Formula & Case & Theory & Surface energy σ [J/m^2] \\
\hline
black zinc diphosphide (001) surface & 3.7-Å-thick slab & GGA-PBE & 0.52 \\